Simulation summary

According to r2SCAN, Hf2TiPd2Ni2Sb4 (Pm) has an atomic volume of 19.1 Å3/atom. At the r2SCAN level, PbHg3Te4 (P-43m) shows an atomic volume of 38.7 Å3/atom. At the MACE-MPA-0 (machine-learned potential) level, cubic Ba₂ScAuO₆ (Fm3̄m, no. 225) shows an atomic volume of 14.2 Å3/atom. According to PBEsol, SnMoSe4 (I41md) has an atomic volume of 24.8 Å3/atom.